Calculated properties

CaMn2Ge2 (I4/mmm), (100) surface, 7.9 Å film
functional: CHGNet 0.3.0 (machine-learned potential)
surface energy: 0.90 J/m²

trigonal TaTiLaO6 (P312, trigonal), (11-20) surface, 10.5 Å film
functional: GGA-PBE
surface energy: 0.85 J/m²

trigonal Al2InSb3 (P3m1, trigonal), (11-20) surface, 4.5 Å film
functional: LDA
remark: doubtful: it includes the strain energy of another functional's geometry
surface energy: 0.56 J/m²

trigonal AlCuNi (P3m1, trigonal), (11-20) surface, 5.3 Å film
functional: EAM (force field)
surface energy: 1.54 J/m²

rhombohedral ordered Sn0.2Ge0.8S0.2Te0.8 (R3m, rhombohedral), (11-20) surface, 6.3 Å film
functional: GGA-PBE
surface energy: 0.32 J/m²

Ba2N (R-3m), (10-11) surface, 10.1 Å film
functional: r2SCAN+D3(BJ)
remark: doubtful: it includes the strain energy of another functional's geometry
surface energy: 0.35 J/m²

orthorhombic LaSeBr (Pnma, orthorhombic), (010) surface, 6.8 Å film
functional: PET-MAD-S 1.6 (machine-learned potential)
surface energy: 0.33 J/m²

zincblende AlP (F-43m, cubic), (110) surface, 15.5 Å film
functional: PET-OMat-S (machine-learned potential)
surface energy: 0.89 J/m²

B1 NaCl, (110) surface, 6.0 Å film
functional: WC
remark: doubtful: it includes the strain energy of another functional's geometry
surface energy: 0.35 J/m²
experimental value: NaCl (Fm-3m): surface energy 0.3 J/m² (experimental)

orthorhombic In5N2P3 (Imm2, orthorhombic), (100) surface, 3.9 Å film
functional: PET-OMAD-S (machine-learned potential)
surface energy: 0.61 J/m²

wolframite-type WMnO4, (001) surface, 7.5 Å film
functional: GGA-PBE
remark: doubtful: it includes the strain energy of another functional's geometry
surface energy: 1.04 J/m²

trigonal ordered Sc0.5In0.25Al0.25N (P3m1, trigonal), (11-20) surface, 8.7 Å film
functional: PET-OMAD-S+D3(BJ) (machine-learned potential)
surface energy: 1.89 J/m²